Computed values

crystal, space group, system, method, "κ_l,avg (300 K) [W/(m·K)]", "mean phonon thermal conductivity κ_ph at 300 K, excluding phonon-isotope scattering [W/(m·K)]"
K2Mg2AsP, P2_1/m, 2 + 2 superlattice, r²SCAN, 3.617, 3.657